At the GGA-PBEsol level, BaCoZnAl (space group #160) (biaxially strained by +3% in the (112̄0) plane) shows a density of states within about 0.2 eV of the Fermi level of 0.801 states/eV per atom, a mean Fermi velocity of 3.118 10⁵ m/s, an energy relative to the unstrained cell of 12.46 meV/atom and a mean in-plane stress, positive in tension of 2.884 GPa.
At the HSE06 level, Mg2MnSe3 (space group Imm2) (spins 120° spiral) shows a theoretical band gap of 3.36 eV.